| compound | symmetry | theory | remark | maximum zone-center phonon frequency (no LO-TO splitting) [cm-1] |
|---|---|---|---|---|
| TiAgAl | P3m1 | PBE | without LO-TO splitting | 283 |
| SnMo3Te8 | Pmm2 | rVV10 | without LO-TO splitting | 260 |